Simulation summary

According to G0W0@r²SCAN, V2O5 [C2/m] has a lifetime of electrons 15 eV above the conduction bottom by G0W0 of 1.18 fs.